Relaxed structures from a DFT study of Cu substituting for Si at the coincidence interface of tetragonal MoSi2(110) with Ti(0001)

They can include metastable forms and reference structures, such as a clean host or a free molecule. Learned potentials proposed many of the starting structures, and made any amorphous part.

A periodic cell (CuMo24Si47Ti36), relaxed in r2SCAN with the first 21 atoms held:
108
Lattice="9.0347 0 0 4.4959 7.8367 0 -0.3944 -0.2284 22.7739" pbc="T T T"
Ti 10.515 4.364 19.083
Ti 2.944 1.772 19.324
Ti 8.995 6.924 19.324
Ti 9.066 1.795 19.374
Ti 4.445 4.382 19.382
Ti 7.566 4.385 19.374
Ti 12.007 6.927 19.382
Ti 5.987 1.741 19.536
Ti 5.987 6.974 19.546
Si 1.507 1.673 21.552
Si 3.768 3.001 21.553
Si 8.192 3.019 21.574
Mo 10.505 4.358 21.635
Si 3.793 5.704 21.577
Si 8.194 5.726 21.552
Si 10.471 7.027 21.553
Mo 8.253 0.445 21.748
Mo 5.99 4.352 21.748
Mo 3.745 0.443 21.766
Si 5.981 1.738 21.974
Si 6.003 6.984 21.979
Si 9.787 3.943 1.087
Si 12.016 5.233 1.087
Si 3.04 0.034 1.242
Si 7.529 0.011 1.162
Si 5.241 1.309 1.242
Si 9.781 1.33 1.161
Mo 3.003 2.632 1.155
Mo 7.545 2.644 1.214
Si 5.253 3.939 1.162
Si 7.518 5.237 1.161
Mo 5.228 6.534 1.213
Mo 9.771 6.546 1.155
Mo 8.656 0.67 3.445
Si 1.884 1.99 3.43
Si 4.116 3.281 3.429
Mo 6.386 4.59 3.445
Mo 10.901 4.588 3.42
Si 4.122 5.894 3.444
Si 8.657 5.896 3.43
Si 10.887 7.189 3.429
Mo 4.141 0.672 3.452
Si 6.413 1.988 3.465
Si 8.646 3.282 3.454
Si 6.366 7.194 3.453
Si 3.022 0.024 5.703
Si 7.54 0.031 5.717
Si 0.737 1.324 5.728
Si 5.273 1.328 5.715
Mo 3.002 2.634 5.688
Mo 7.527 2.633 5.712
Si 5.276 3.939 5.717
Si 9.779 3.937 5.693
Si 2.977 5.231 5.682
Si 7.509 5.232 5.727
Mo 5.252 6.548 5.695
Mo 9.771 6.544 5.688
Mo 4.192 0.702 7.877
Mo 10.876 4.573 7.918
Si 4.145 5.907 7.908
Mo 8.655 0.674 7.998
Si 1.89 1.965 8.003
Si 4.133 3.277 7.979
Mo 6.389 4.586 7.998
Si 8.638 5.913 8.003
Si 6.357 7.188 7.952
Si 10.892 7.206 7.979
Si 6.401 1.981 8.069
Si 8.633 3.274 8.059
Cu 2.975 -0.004 9.947
Si 3 5.244 9.947
Mo 2.994 2.703 10.179
Mo 5.174 6.503 10.185
Mo 9.828 6.503 10.179
Si 7.542 -0.018 10.338
Si 0.875 1.196 10.329
Si 5.103 1.229 10.308
Mo 7.516 2.626 10.294
Si 5.235 3.965 10.338
Si 9.802 3.951 10.303
Si 7.466 5.415 10.329
Ti 2.901 -0.045 12.342
Ti 2.992 5.239 12.404
Ti 5.998 0.052 12.494
Ti 1.433 2.602 12.487
Ti 4.526 2.591 12.493
Ti 8.963 5.2 12.487
Ti -0.028 0.057 12.57
Ti 6.027 5.2 12.57
Ti 7.505 2.622 12.847
Ti 2.985 1.689 14.744
Ti 10.516 4.366 14.71
Ti 8.942 7.001 14.744
Ti 4.47 4.336 14.761
Ti 5.989 6.976 14.807
Ti 11.979 6.971 14.761
Ti 5.939 1.714 14.868
Ti 9.041 1.714 14.869
Ti 7.484 4.404 14.869
Ti 1.503 2.603 17.033
Ti 3.02 5.256 17.031
Ti 8.999 5.261 17.032
Ti 2.95 -0.018 17.097
Ti 6.009 0.028 17.136
Ti 4.512 2.613 17.137
Ti 0.029 -0.028 17.154
Ti 7.469 2.6 17.172
Ti 5.983 5.291 17.154

A periodic cell (CuMo24Si47Ti36), relaxed in r2SCAN with the first 21 atoms held:
108
Lattice="9.0347 0 0 4.4959 7.8367 0 -0.3944 -0.2284 22.7739" pbc="T T T"
Ti 10.515 4.364 19.083
Ti 2.944 1.772 19.324
Ti 8.995 6.924 19.324
Ti 9.066 1.795 19.374
Ti 4.445 4.382 19.382
Ti 7.566 4.385 19.374
Ti 12.007 6.927 19.382
Ti 5.987 1.741 19.536
Ti 5.987 6.974 19.546
Si 1.507 1.673 21.552
Si 3.768 3.001 21.553
Si 8.192 3.019 21.574
Mo 10.505 4.358 21.635
Si 3.793 5.704 21.577
Si 8.194 5.726 21.552
Si 10.471 7.027 21.553
Mo 8.253 0.445 21.748
Mo 5.99 4.352 21.748
Mo 3.745 0.443 21.766
Si 5.981 1.738 21.974
Si 6.003 6.984 21.979
Si 9.783 3.954 1.088
Si 12.01 5.244 1.088
Si 3.035 0.047 1.242
Si 7.524 0.022 1.162
Si 5.236 1.321 1.243
Si 9.777 1.341 1.16
Mo 2.999 2.643 1.155
Mo 7.54 2.655 1.214
Si 5.248 3.95 1.16
Si 7.513 5.249 1.162
Mo 5.223 6.546 1.213
Mo 9.766 6.558 1.156
Mo 8.647 0.692 3.444
Si 1.876 2.013 3.43
Si 4.107 3.304 3.429
Mo 6.377 4.612 3.444
Mo 10.893 4.61 3.423
Si 4.112 5.915 3.443
Si 8.65 5.918 3.433
Si 10.879 7.21 3.43
Mo 4.133 0.694 3.455
Si 6.404 2.01 3.466
Si 8.638 3.304 3.455
Si 6.356 7.216 3.451
Si 3.013 0.058 5.699
Si 7.521 0.061 5.72
Si 0.723 1.357 5.719
Si 5.259 1.358 5.716
Mo 2.994 2.662 5.692
Mo 7.51 2.67 5.715
Si 5.26 3.969 5.721
Si 9.77 3.973 5.699
Si 2.966 5.265 5.689
Si 7.492 5.261 5.719
Mo 5.238 6.577 5.684
Mo 9.758 6.581 5.697
Mo 4.146 0.728 7.934
Mo 8.654 0.722 7.94
Mo 10.874 4.608 7.934
Si 4.135 5.958 7.908
Si 6.341 7.231 7.911
Si 1.85 2.019 7.989
Si 4.114 3.318 8
Si 8.627 3.321 8.048
Mo 6.363 4.638 7.992
Si 8.632 5.93 7.979
Si 10.896 7.269 8.038
Si 6.401 2.022 8.075
Si 11.985 5.499 9.935
Si 2.951 0.096 9.953
Mo 2.985 2.641 10.186
Mo 5.258 6.576 10.168
Mo 9.689 6.569 10.174
Si 0.642 1.29 10.349
Si 5.294 1.285 10.322
Mo 7.493 2.795 10.274
Si 9.854 3.998 10.315
Si 7.46 5.379 10.344
Si 5.155 4.036 10.351
Cu 7.512 0.092 10.469
Ti 3.046 5.123 12.353
Ti 7.515 7.686 12.383
Ti 5.956 -0.112 12.534
Ti 1.421 2.589 12.508
Ti 4.566 2.586 12.495
Ti 8.948 5.122 12.502
Ti 0.085 -0.102 12.593
Ti 6.062 5.126 12.573
Ti 7.541 2.378 12.758
Ti 3.015 1.628 14.733
Ti 10.571 4.345 14.718
Ti 12.018 6.889 14.731
Ti 7.505 4.247 14.827
Ti 4.466 4.315 14.779
Ti 6.061 6.918 14.832
Ti 8.938 6.924 14.792
Ti 5.978 1.669 14.863
Ti 9.028 1.658 14.87
Ti 1.52 2.574 17.021
Ti 3.026 5.244 17.036
Ti 8.985 5.197 17.028
Ti 2.954 -0.018 17.113
Ti 6.042 -0.009 17.126
Ti 4.519 2.576 17.128
Ti 6.019 5.25 17.144
Ti 0.036 -0.069 17.153
Ti 7.471 2.575 17.185

A periodic cell (CuMo24Si47Ti36), relaxed in r2SCAN with the first 21 atoms held:
108
Lattice="9.0347 0 0 4.4959 7.8367 0 -0.3944 -0.2284 22.7739" pbc="T T T"
Ti 10.515 4.364 19.083
Ti 2.944 1.772 19.324
Ti 8.995 6.924 19.324
Ti 9.066 1.795 19.374
Ti 4.445 4.382 19.382
Ti 7.566 4.385 19.374
Ti 12.007 6.927 19.382
Ti 5.987 1.741 19.536
Ti 5.987 6.974 19.546
Si 1.507 1.673 21.552
Si 3.768 3.001 21.553
Si 8.192 3.019 21.574
Mo 10.505 4.358 21.635
Si 3.793 5.704 21.577
Si 8.194 5.726 21.552
Si 10.471 7.027 21.553
Mo 8.253 0.445 21.748
Mo 5.99 4.352 21.748
Mo 3.745 0.443 21.766
Si 5.981 1.738 21.974
Si 6.003 6.984 21.979
Si 9.785 3.941 1.087
Si 12.013 5.231 1.089
Si 3.037 0.033 1.242
Si 7.526 0.009 1.16
Si 5.239 1.308 1.242
Si 9.778 1.328 1.163
Mo 3 2.63 1.155
Mo 7.542 2.642 1.215
Si 5.25 3.938 1.16
Si 7.515 5.236 1.163
Mo 5.225 6.533 1.213
Mo 9.768 6.545 1.155
Mo 8.651 0.666 3.445
Si 1.879 1.989 3.429
Si 4.111 3.28 3.43
Mo 6.381 4.587 3.445
Mo 10.896 4.584 3.422
Si 4.115 5.89 3.443
Si 8.653 5.891 3.429
Si 10.884 7.185 3.43
Mo 4.136 0.669 3.453
Si 6.408 1.985 3.465
Si 8.642 3.279 3.456
Si 6.359 7.189 3.454
Si 3.018 0.021 5.696
Si 7.529 0.023 5.727
Si 0.725 1.318 5.717
Si 5.264 1.322 5.708
Mo 3.001 2.622 5.688
Mo 7.515 2.626 5.713
Si 5.264 3.933 5.727
Si 9.771 3.932 5.705
Si 2.973 5.228 5.69
Si 7.498 5.224 5.717
Mo 5.24 6.541 5.696
Mo 9.761 6.549 5.688
Mo 4.16 0.682 7.919
Mo 10.847 4.556 7.878
Si 6.346 7.181 7.911
Mo 8.646 0.669 7.999
Si 1.869 1.979 7.98
Si 4.111 3.292 8.004
Mo 6.381 4.58 7.999
Si 4.133 5.9 7.955
Si 8.641 5.887 7.979
Si 10.895 7.178 8.005
Si 6.405 1.983 8.054
Si 8.641 3.278 8.07
Si 2.999 0.01 9.942
Cu 3.036 5.263 9.963
Mo 3.008 2.559 10.181
Mo 5.321 6.587 10.185
Mo 9.711 6.586 10.181
Si 0.774 1.288 10.336
Si 5.235 1.305 10.303
Mo 7.524 2.631 10.289
Si 9.943 4.031 10.323
Si 5.143 4.051 10.324
Si 7.497 5.28 10.335
Si 12.067 7.693 10.325
Ti 2.999 0.014 12.39
Ti 3.013 5.252 12.371
Ti 6.027 0.027 12.484
Ti 1.448 2.625 12.506
Ti 4.52 2.628 12.483
Ti 8.992 5.199 12.505
Ti 0 0.057 12.567
Ti 6.042 5.223 12.567
Ti 7.518 2.628 12.835
Ti 4.481 4.359 14.749
Ti 10.55 4.385 14.711
Ti 12.005 6.968 14.75
Ti 3.007 1.702 14.761
Ti 6.028 6.998 14.815
Ti 8.965 7.012 14.761
Ti 5.951 1.721 14.861
Ti 9.048 1.723 14.868
Ti 7.495 4.404 14.868
Ti 1.506 2.609 17.032
Ti 3.028 5.26 17.035
Ti 9.006 5.26 17.031
Ti 2.958 -0.013 17.104
Ti 6.024 0.036 17.132
Ti 4.527 2.623 17.133
Ti 0.04 -0.024 17.151
Ti 7.474 2.602 17.172
Ti 5.991 5.298 17.152

A periodic cell (CuMo24Si47Ti36), relaxed in r2SCAN with the first 21 atoms held:
108
Lattice="9.0347 0 0 4.4959 7.8367 0 -0.3944 -0.2284 22.7739" pbc="T T T"
Ti 10.515 4.364 19.083
Ti 2.944 1.772 19.324
Ti 8.995 6.924 19.324
Ti 9.066 1.795 19.374
Ti 4.445 4.382 19.382
Ti 7.566 4.385 19.374
Ti 12.007 6.927 19.382
Ti 5.987 1.741 19.536
Ti 5.987 6.974 19.546
Si 1.507 1.673 21.552
Si 3.768 3.001 21.553
Si 8.192 3.019 21.574
Mo 10.505 4.358 21.635
Si 3.793 5.704 21.577
Si 8.194 5.726 21.552
Si 10.471 7.027 21.553
Mo 8.253 0.445 21.748
Mo 5.99 4.352 21.748
Mo 3.745 0.443 21.766
Si 5.981 1.738 21.974
Si 6.003 6.984 21.979
Si 9.778 3.951 1.087
Si 12.006 5.241 1.088
Si 3.031 0.044 1.243
Si 7.519 0.019 1.161
Si 5.231 1.319 1.243
Si 9.772 1.339 1.162
Mo 2.994 2.641 1.156
Mo 7.535 2.652 1.215
Si 5.244 3.947 1.161
Si 7.508 5.245 1.162
Mo 5.218 6.543 1.213
Mo 9.761 6.554 1.156
Mo 8.639 0.687 3.445
Si 1.868 2.008 3.43
Si 4.097 3.298 3.432
Mo 6.368 4.606 3.445
Mo 10.884 4.604 3.425
Si 4.103 5.91 3.441
Si 8.64 5.912 3.43
Si 10.87 7.204 3.43
Mo 4.123 0.689 3.456
Si 6.396 2.005 3.466
Si 8.629 3.298 3.456
Si 6.348 7.21 3.452
Si 2.998 0.05 5.704
Si 7.511 0.054 5.718
Si 5.241 1.349 5.713
Si 0.712 1.351 5.72
Mo 2.979 2.652 5.699
Mo 7.495 2.661 5.715
Si 5.251 3.964 5.719
Si 9.754 3.961 5.701
Si 2.952 5.255 5.684
Si 7.483 5.255 5.722
Mo 5.226 6.569 5.685
Mo 9.743 6.573 5.692
Mo 4.134 0.705 7.939
Mo 8.61 0.694 7.94
Mo 10.849 4.607 7.928
Si 4.112 5.94 7.907
Si 6.313 7.22 7.914
Si 1.818 2.009 8.036
Si 4.105 3.306 7.98
Mo 6.353 4.631 7.995
Si 8.618 5.927 7.997
Si 10.871 7.242 7.989
Si 6.375 2.015 8.052
Si 8.607 3.299 8.072
Si 2.818 0.173 9.942
Si 2.961 5.319 9.947
Mo 3.02 2.715 10.182
Mo 5.216 6.55 10.175
Mo 9.777 6.562 10.18
Si 5.174 1.283 10.315
Mo 7.401 2.736 10.277
Si 9.795 3.904 10.323
Si 5.181 4.037 10.338
Si 7.601 0.09 10.355
Cu 0.702 1.363 10.441
Si 7.481 5.394 10.356
Ti 3.044 -0.111 12.359
Ti 3.044 5.202 12.39
Ti 6.045 0.027 12.511
Ti 1.598 2.612 12.518
Ti 4.644 2.593 12.503
Ti 9.01 5.166 12.507
Ti 0.071 -0.119 12.586
Ti 6.106 5.133 12.575
Ti 7.692 2.482 12.768
Ti 10.58 4.354 14.729
Ti 3.087 1.645 14.76
Ti 9.105 1.673 14.84
Ti 4.484 4.35 14.76
Ti 7.536 4.301 14.849
Ti 6.104 6.938 14.82
Ti 12.033 6.936 14.765
Ti 9.002 6.971 14.766
Ti 6.038 1.721 14.859
Ti 1.53 2.579 17.024
Ti 3.044 5.245 17.038
Ti 9.012 5.241 17.029
Ti 0.061 -0.041 17.148
Ti 2.98 -0.029 17.108
Ti 6.033 0.018 17.131
Ti 4.555 2.611 17.132
Ti 6.012 5.262 17.144
Ti 7.518 2.572 17.178

A periodic cell (CuMo24Si47Ti36), relaxed in r2SCAN with the first 21 atoms held:
108
Lattice="9.0347 0 0 4.4959 7.8367 0 -0.3944 -0.2284 22.7739" pbc="T T T"
Ti 10.515 4.364 19.083
Ti 2.944 1.772 19.324
Ti 8.995 6.924 19.324
Ti 9.066 1.795 19.374
Ti 4.445 4.382 19.382
Ti 7.566 4.385 19.374
Ti 12.007 6.927 19.382
Ti 5.987 1.741 19.536
Ti 5.987 6.974 19.546
Si 1.507 1.673 21.552
Si 3.768 3.001 21.553
Si 8.192 3.019 21.574
Mo 10.505 4.358 21.635
Si 3.793 5.704 21.577
Si 8.194 5.726 21.552
Si 10.471 7.027 21.553
Mo 8.253 0.445 21.748
Mo 5.99 4.352 21.748
Mo 3.745 0.443 21.766
Si 5.981 1.738 21.974
Si 6.003 6.984 21.979
Mo 3.002 2.631 1.149
Si 9.785 3.941 1.089
Si 12.015 5.233 1.088
Mo 9.769 6.547 1.149
Si 3.038 0.034 1.245
Si 7.528 0.01 1.165
Si 5.241 1.309 1.248
Si 9.781 1.33 1.166
Mo 7.545 2.644 1.21
Si 5.252 3.939 1.165
Si 7.518 5.238 1.165
Mo 5.226 6.534 1.208
Mo 8.652 0.673 3.438
Si 1.881 1.987 3.439
Si 4.114 3.281 3.431
Mo 6.386 4.585 3.438
Mo 10.897 4.585 3.413
Si 4.115 5.89 3.438
Si 8.653 5.894 3.439
Si 10.886 7.187 3.431
Mo 4.141 0.672 3.454
Si 6.413 1.988 3.469
Si 8.645 3.281 3.458
Si 6.369 7.196 3.455
Mo 5.225 6.533 5.629
Si 7.54 0.03 5.726
Si 0.743 1.297 5.75
Si 5.271 1.326 5.702
Mo 3.001 2.636 5.688
Mo 7.528 2.634 5.713
Si 5.275 3.94 5.726
Si 9.776 3.936 5.692
Si 2.985 5.235 5.689
Si 7.489 5.251 5.75
Mo 9.773 6.543 5.688
Si 3.007 0.015 5.761
Mo 4.235 0.726 7.926
Mo 10.88 4.575 7.921
Si 4.237 5.96 7.902
Cu 6.388 7.206 7.859
Mo 8.611 0.705 8.026
Si 1.894 1.916 7.979
Si 4.133 3.294 7.974
Mo 6.394 4.533 8.026
Si 8.598 5.94 7.979
Si 10.907 7.197 7.974
Si 6.412 1.987 8.06
Si 8.648 3.283 8.059
Si 2.936 -0.027 9.791
Si 3.019 5.255 9.903
Mo 3.001 2.643 10.174
Mo 5.214 6.526 10.22
Mo 9.779 6.539 10.174
Si 0.798 1.253 10.334
Si 5.177 1.272 10.324
Mo 7.528 2.633 10.306
Si 9.835 3.97 10.313
Si 7.477 5.319 10.334
Si 7.539 -0.029 10.351
Si 5.225 3.968 10.351
Ti 2.991 0.009 12.266
Ti 3 5.245 12.352
Ti 6.013 0.061 12.515
Ti 1.431 2.605 12.506
Ti 4.541 2.6 12.514
Ti 8.964 5.196 12.506
Ti -0.002 0.043 12.569
Ti 6.028 5.23 12.569
Ti 7.51 2.625 12.84
Ti 2.998 1.678 14.737
Ti 10.546 4.383 14.711
Ti 8.94 7.017 14.737
Ti 4.46 4.366 14.76
Ti 12 6.948 14.761
Ti 6.041 7.006 14.797
Ti 5.965 1.729 14.878
Ti 9.024 1.725 14.874
Ti 7.484 4.384 14.874
Ti 1.507 2.608 17.028
Ti 3.025 5.258 17.032
Ti 9.005 5.263 17.028
Ti 0.037 -0.026 17.146
Ti 2.96 -0.012 17.094
Ti 6.019 0.03 17.133
Ti 4.519 2.623 17.134
Ti 5.988 5.296 17.146
Ti 7.475 2.602 17.185

A periodic cell (CuMo24Si47Ti36), relaxed in r2SCAN with the first 21 atoms held:
108
Lattice="9.0347 0 0 4.4959 7.8367 0 -0.3944 -0.2284 22.7739" pbc="T T T"
Ti 10.515 4.364 19.083
Ti 2.944 1.772 19.324
Ti 8.995 6.924 19.324
Ti 9.066 1.795 19.374
Ti 4.445 4.382 19.382
Ti 7.566 4.385 19.374
Ti 12.007 6.927 19.382
Ti 5.987 1.741 19.536
Ti 5.987 6.974 19.546
Si 1.507 1.673 21.552
Si 3.768 3.001 21.553
Si 8.192 3.019 21.574
Mo 10.505 4.358 21.635
Si 3.793 5.704 21.577
Si 8.194 5.726 21.552
Si 10.471 7.027 21.553
Mo 8.253 0.445 21.748
Mo 5.99 4.352 21.748
Mo 3.745 0.443 21.766
Si 5.981 1.738 21.974
Si 6.003 6.984 21.979
Mo 3.001 2.631 1.149
Si 9.786 3.942 1.094
Si 12.014 5.232 1.09
Mo 9.768 6.545 1.149
Si 3.038 0.033 1.243
Si 7.526 0.009 1.165
Si 5.242 1.309 1.245
Si 9.78 1.329 1.166
Mo 7.543 2.643 1.21
Si 5.25 3.938 1.165
Si 7.516 5.236 1.166
Mo 5.224 6.532 1.208
Mo 4.141 0.672 3.447
Mo 8.651 0.672 3.439
Si 1.882 1.989 3.432
Si 4.114 3.282 3.439
Mo 6.385 4.584 3.439
Mo 10.897 4.585 3.421
Si 4.113 5.888 3.445
Si 8.655 5.893 3.432
Si 6.367 7.194 3.448
Si 10.888 7.186 3.439
Si 6.409 1.985 3.47
Si 8.641 3.278 3.458
Mo 5.268 6.557 5.63
Si 3.013 0.018 5.704
Si 7.55 0.005 5.749
Si 0.728 1.318 5.726
Si 5.268 1.324 5.707
Mo 3.003 2.62 5.688
Mo 7.515 2.626 5.714
Si 9.775 3.934 5.688
Si 5.26 3.959 5.749
Si 2.99 5.237 5.749
Si 7.499 5.226 5.726
Mo 9.761 6.551 5.688
Mo 4.158 0.68 7.924
Mo 10.803 4.529 7.923
Cu 4.107 5.883 7.861
Si 6.257 7.128 7.903
Mo 8.644 0.721 8.026
Si 1.871 1.963 7.972
Si 4.111 3.341 7.98
Mo 6.426 4.551 8.026
Si 8.629 5.894 7.972
Si 10.938 7.152 7.98
Si 6.393 1.975 8.058
Si 8.63 3.27 8.063
Si 3.062 5.277 9.798
Si 2.98 -0.003 9.9
Mo 3.003 2.629 10.173
Mo 9.769 6.545 10.173
Mo 5.277 6.561 10.22
Si 7.562 -0.05 10.336
Si 0.793 1.282 10.348
Si 5.196 1.282 10.315
Mo 7.516 2.624 10.307
Si 5.22 3.996 10.336
Si 9.856 3.981 10.328
Si 7.501 5.298 10.348
Ti 3.015 0.024 12.342
Ti 2.997 5.244 12.28
Ti 6.025 0.055 12.503
Ti 1.439 2.614 12.52
Ti 4.541 2.612 12.503
Ti 8.977 5.198 12.52
Ti 0.004 0.05 12.567
Ti 6.037 5.233 12.567
Ti 7.513 2.627 12.838
Ti 4.458 4.375 14.742
Ti 10.566 4.394 14.703
Ti 12.007 6.941 14.743
Ti 3.005 1.689 14.758
Ti 6.041 7.006 14.821
Ti 8.952 7.018 14.757
Ti 5.964 1.728 14.874
Ti 9.024 1.727 14.873
Ti 7.486 4.384 14.873
Ti 1.505 2.612 17.028
Ti 3.028 5.26 17.026
Ti 9.007 5.259 17.028
Ti 0.037 -0.025 17.146
Ti 2.96 -0.012 17.103
Ti 6.026 0.031 17.131
Ti 4.524 2.628 17.131
Ti 5.988 5.296 17.146
Ti 7.475 2.602 17.185

A periodic cell (CuMo24Si47Ti36), relaxed in r2SCAN with the first 21 atoms held:
108
Lattice="9.0347 0 0 4.4959 7.8367 0 -0.3944 -0.2284 22.7739" pbc="T T T"
Ti 10.515 4.364 19.083
Ti 2.944 1.772 19.324
Ti 8.995 6.924 19.324
Ti 9.066 1.795 19.374
Ti 4.445 4.382 19.382
Ti 7.566 4.385 19.374
Ti 12.007 6.927 19.382
Ti 5.987 1.741 19.536
Ti 5.987 6.974 19.546
Si 1.507 1.673 21.552
Si 3.768 3.001 21.553
Si 8.192 3.019 21.574
Mo 10.505 4.358 21.635
Si 3.793 5.704 21.577
Si 8.194 5.726 21.552
Si 10.471 7.027 21.553
Mo 8.253 0.445 21.748
Mo 5.99 4.352 21.748
Mo 3.745 0.443 21.766
Si 5.981 1.738 21.974
Si 6.003 6.984 21.979
Si 9.78 3.938 1.086
Si 12.008 5.229 1.087
Si 3.033 0.03 1.242
Si 7.521 0.006 1.159
Si 5.234 1.305 1.241
Si 9.774 1.325 1.161
Mo 2.995 2.628 1.153
Mo 7.537 2.639 1.214
Si 5.245 3.935 1.159
Si 7.511 5.233 1.161
Mo 5.22 6.53 1.211
Mo 9.763 6.542 1.153
Mo 4.127 0.664 3.45
Mo 8.642 0.662 3.444
Si 1.87 1.982 3.428
Si 4.101 3.274 3.429
Mo 6.372 4.581 3.444
Mo 10.887 4.579 3.419
Si 4.106 5.885 3.439
Si 8.643 5.887 3.428
Si 10.874 7.179 3.429
Si 6.4 1.98 3.465
Si 8.631 3.273 3.452
Si 6.35 7.184 3.451
Si 3.003 0.013 5.693
Si 7.519 0.017 5.717
Si 0.715 1.314 5.723
Si 5.248 1.313 5.703
Mo 2.987 2.614 5.686
Mo 7.503 2.619 5.716
Si 5.254 3.927 5.717
Si 9.755 3.923 5.688
Si 2.96 5.221 5.686
Si 7.489 5.217 5.723
Mo 5.23 6.535 5.684
Mo 9.747 6.541 5.686
Mo 4.133 0.667 7.92
Mo 10.873 4.571 7.873
Si 4.114 5.889 7.93
Si 6.326 7.17 7.902
Mo 8.632 0.649 7.991
Si 1.838 1.984 8.002
Si 6.379 1.968 8.033
Si 4.108 3.265 7.979
Mo 6.356 4.579 7.991
Si 8.629 5.858 8.002
Si 10.87 7.189 7.98
Si 8.63 3.272 8.119
Si 2.951 -0.018 9.934
Si 2.877 5.172 9.958
Mo 3.006 2.601 10.18
Mo 5.239 6.54 10.171
Mo 9.745 6.564 10.18
Si 7.549 -0.077 10.342
Si 5.159 1.261 10.315
Mo 7.392 2.554 10.261
Si 5.188 4 10.342
Si 0.742 1.363 10.362
Cu 9.779 3.937 10.447
Si 7.545 5.216 10.361
Ti 3.07 0.054 12.359
Ti 3.084 5.292 12.387
Ti 6.066 0.106 12.51
Ti 4.608 2.623 12.511
Ti 0.014 0.079 12.572
Ti 1.594 2.614 12.569
Ti 6.069 5.225 12.571
Ti 9.052 5.332 12.567
Ti 7.684 2.724 12.767
Ti 10.602 4.414 14.71
Ti 3.082 1.704 14.791
Ti 4.497 4.389 14.77
Ti 6.082 7.028 14.796
Ti 12.04 6.968 14.771
Ti 9.005 7.075 14.79
Ti 6.062 1.784 14.852
Ti 9.063 1.761 14.872
Ti 7.534 4.398 14.872
Ti 1.527 2.627 17.03
Ti 3.041 5.267 17.043
Ti 9.032 5.269 17.029
Ti 0.059 -0.016 17.144
Ti 2.962 -0.012 17.114
Ti 6.05 0.065 17.136
Ti 4.566 2.631 17.137
Ti 6.007 5.31 17.145
Ti 7.499 2.616 17.186

A periodic cell (CuMo24Si47Ti36), relaxed in r2SCAN with the first 21 atoms held:
108
Lattice="9.0347 0 0 4.4959 7.8367 0 -0.3944 -0.2284 22.7739" pbc="T T T"
Ti 10.515 4.364 19.083
Ti 2.944 1.772 19.324
Ti 8.995 6.924 19.324
Ti 9.066 1.795 19.374
Ti 4.445 4.382 19.382
Ti 7.566 4.385 19.374
Ti 12.007 6.927 19.382
Ti 5.987 1.741 19.536
Ti 5.987 6.974 19.546
Si 1.507 1.673 21.552
Si 3.768 3.001 21.553
Si 8.192 3.019 21.574
Mo 10.505 4.358 21.635
Si 3.793 5.704 21.577
Si 8.194 5.726 21.552
Si 10.471 7.027 21.553
Mo 8.253 0.445 21.748
Mo 5.99 4.352 21.748
Mo 3.745 0.443 21.766
Si 5.981 1.738 21.974
Si 6.003 6.984 21.979
Si 9.786 3.941 1.082
Si 12.014 5.233 1.083
Si 3.038 0.033 1.241
Si 7.527 0.01 1.157
Si 5.238 1.308 1.241
Si 9.78 1.329 1.156
Mo 3.001 2.631 1.15
Mo 7.542 2.642 1.211
Si 5.251 3.938 1.157
Si 7.516 5.237 1.156
Mo 5.226 6.533 1.21
Mo 9.769 6.545 1.15
Mo 8.652 0.668 3.436
Si 1.881 1.987 3.422
Si 4.111 3.278 3.418
Si 8.641 3.279 3.442
Mo 6.383 4.587 3.436
Mo 10.898 4.586 3.414
Si 4.123 5.895 3.442
Si 8.652 5.894 3.422
Si 6.364 7.193 3.447
Si 10.882 7.187 3.418
Mo 4.136 0.669 3.452
Si 6.405 1.984 3.461
Si 3.013 0.019 5.713
Si 7.533 0.027 5.689
Si 0.734 1.315 5.714
Si 5.251 1.315 5.734
Mo 2.999 2.626 5.681
Mo 7.518 2.628 5.697
Si 5.27 3.936 5.689
Si 9.773 3.934 5.67
Si 2.975 5.23 5.665
Si 7.498 5.234 5.714
Mo 5.251 6.548 5.684
Mo 9.763 6.547 5.681
Mo 10.874 4.572 7.889
Si 4.155 5.913 7.865
Mo 4.153 0.679 7.957
Mo 8.643 0.674 7.962
Si 1.888 1.956 7.97
Si 6.403 1.982 8.019
Si 4.132 3.282 7.95
Si 8.639 3.277 8.01
Mo 6.383 4.576 7.962
Si 8.629 5.916 7.97
Si 10.896 7.202 7.95
Si 6.411 7.22 8.066
Si 3.002 5.245 9.902
Mo 2.998 2.694 10.132
Mo 5.197 6.516 10.127
Mo 9.822 6.511 10.132
Si 0.778 1.266 10.205
Si 5.229 1.301 10.216
Si 7.479 5.296 10.206
Si 7.554 -0.041 10.336
Mo 7.524 2.631 10.268
Si 5.221 3.987 10.336
Si 9.82 3.961 10.284
Ti 3.022 0.024 10.822
Ti 5.963 0.064 12.443
Ti 1.446 2.56 12.428
Ti 4.521 2.554 12.443
Ti 8.934 5.23 12.428
Ti 3.024 5.256 12.357
Ti 0.042 0.087 12.518
Ti 6.09 5.243 12.519
Ti 7.516 2.626 12.841
Cu 2.983 0.003 13.226
Ti 4.547 4.311 14.734
Ti 10.482 4.345 14.659
Ti 11.997 7.049 14.734
Ti 5.936 1.711 14.876
Ti 9.065 1.713 14.875
Ti 3.008 1.853 14.869
Ti 7.495 4.423 14.876
Ti 5.875 6.907 14.895
Ti 9.097 6.937 14.867
Ti 1.483 2.64 17.049
Ti 9.021 5.224 17.048
Ti 3.015 5.252 16.964
Ti 2.934 -0.027 17.05
Ti 0.025 -0.025 17.178
Ti 6.045 0.049 17.157
Ti 4.55 2.634 17.157
Ti 7.474 2.601 17.162
Ti 5.983 5.285 17.178
